Computed values

Co2AgAl3 (space group P3m1, No. 156) was studied in SevenNet-0 (machine-learned potential), where its average volume per atom equals 14.7 Å³/atom.